free-standing ZrO2 slab (parent phase: tetragonal P42/nmc, orientation: (101), cation layers: 6), indexed on a 3.6 × 3.6 × 5.2 Å cell, bare, doped with 1 Ba for Zr and 1 O vacancy per 45 Å² cell, dopants in the second cation layer by PBEsol on r2SCAN+rVV10 geometries (remark: not checked against measurements) => solution energy (taking up rock-salt BaO and giving off monoclinic ZrO2) -0.013 eV per Ba, change on doping in the vacuum-level step (face near the dopants minus far face) -0.51 eV